Calculated properties

r²SCAN+U predicts that tetragonal PtVO4 (#109) has a magnetic moment of 0.00 μB per atom.
r²SCAN gives tetragonal VCr8 (#139) a magnetic moment of 0.00 μB per atom.
r²SCAN+rVV10 gives Al2AsP (P-4m2) a magnetic moment of 0.00 μB per atom.
vdW-DF-cx gives monoclinic RhBiSb (#14) a magnetic moment of 0.00 μB per atom.